Crystal; Symmetry; System; Method; Distance from the As atom to its nearest neighbour, Se (charge -1) [Å]; Displacement of the As atom from the lattice site (charge -1) [Å]
tetragonal ordered Mg0.5Zn0.5Se; #115; As substitutional on Mg, alloy with ordered site occupancies; DD-RSH-CAM; 2.53; 0.90